First-principles data

* bixbyite In2O3 (Ia-3), Mg on In's site next to N on O's site, charge +1, spin 1/2, on the In site with 6 O at a mean 2.19 Å, about C1 symmetry, nucleus: In with 5 O at 2.12 to 2.24 Å and 1 N at 2.29 Å, 2.29 Å from the atom with the most spin: DD-PBE0 on HSE06 geometries (remark: the sign means little, as η is near 1) quadrupole coupling eQVzz/h of ¹¹⁵In 110 MHz
* InGaZnO4 (P2/m), vacant In site paired with In-site Hf, Ga and Zn ordered in rows, charge -1, spin 1/2, on the In site with 6 O at a mean 2.19 Å and the In site with 6 O at a mean 2.19 Å, about C1 symmetry, nucleus: In with 6 O at 2.11 to 2.26 Å, 3.99 Å from the atom with the most spin: DFT-HSE06 (remark: the sign means little, as η is near 1) quadrupole coupling eQVzz/h of ¹¹⁵In -132 MHz, field-gradient asymmetry η 0.96
* alpha-GaN, Ga-site In paired with Ga-site Fe, charge 0, spin 5/2, about Cs symmetry, nucleus: In with 4 N at 2.10 to 2.11 Å, part of the defect, 3.21 Å from the atom with the most spin: DD-PBE0 on HSE06 geometries quadrupole coupling eQVzz/h of ¹¹⁵In 26.7 MHz, net spin on the atom (in its Voronoi cell) 0.009 electrons
* beta-Ga2O3 (C2/m), vacant Ga site paired with Ga-site In, charge -2, spin 1/2, on the Ga site with 4 O at a mean 1.84 Å and the Ga site with 6 O at a mean 2.00 Å, about Cs symmetry, nucleus: In with 6 O at 2.08 to 2.23 Å, part of the defect, 6.8 Å from the atom with the most spin: DFT-HSE06 quadrupole coupling eQVzz/h of ¹¹⁵In 133 MHz, field-gradient asymmetry η 0.59, net spin on the atom (in its Voronoi cell) 0.000 electrons